YCs2AsSe in P-6m2 (+2.4% [11-20] uniaxial strain, lateral dimensions fixed) was studied in PBEsol+SOC, where its calculated band gap equals 0.00 eV. Within PBE+D3, SnGeO4 in P-421m is found to have a calculated band gap of 0.17 eV. Within DFT (r2SCAN), Zr3SrBa2O9 in P4/mmm is found to have a calculated band gap of 3.74 eV. An ultrathin sheet of ordered W0.5Mo0.5Se2 was studied in GLLB-SC, where its calculated band gap equals 2.16 eV. ordered CuIn0.5Ga0.5Se2 in I-4 (+3% shear, axes [001] and [100]) was studied in DFT (LDA), where its calculated band gap equals 0.00 eV. Within DFT (LDA), a sheet of HfZr2Se6 is found to have a calculated band gap of 0.27 eV. Measurements on GaF3 (R-3c) find a band gap of 9.8 eV. Within TASK, rhombohedral gallium(III) fluoride is found to have a calculated band gap of 7.38 eV. ordered Sr0.5Ca0.5H2 in Cmc21 (pressure: 2 GPa) was studied in hybrid DFT (HSE06), where its calculated band gap equals 2.66 eV.